Calculated properties

alpha-quartz SiO2 in P3221, Zr on Si's site next to interstitial O, net spin 1 μB at charge -1 and 0 μB at charge -2, in a metastable form at charge -2 by HISS (remark: the carrier changes its orbital on the way; one vibration describes it poorly; such barriers missed their lab check, and real ones can be far lower) → activation barrier for capture of a hole at charge -2, Marcus model 0.67 eV